formula & case & functional & remark & result \\
\hline
Si(110) with adsorbed H covering the rest of the surface & band of the Si-H stretch of SiH bonded to Ge and two Si (one mode per cell) at the reacting site before the step Br* + H* → HBr(g) (at two bonded surface atoms (Ge-Br and Ge-H)), slab model with a cell area of 1.3 nm² & r2SCAN+rVV10 & not checked against measurements & IR intensity per cell from the dynamic dipole normal to the surface 5.8 km/mol \\
amorphous oxide of In and Ga in the atomic ratio 2:1 & O atom (bonded to 3 In and 1 Ga; 3.41 Å from the defect) at interstitial H (charge +1; as a hydroxyl; nearest metals Ga at 2.3 Å, In at 2.4 Å, Ga at 2.6 Å, In at 3.0 Å and In at 3.4 Å) & r2SCAN meta-GGA & such values missed their lab check; a learned potential made the glass & C_Q(¹⁷O) -3.73 MHz; quadrupolar asymmetry parameter ηQ 0.66 \\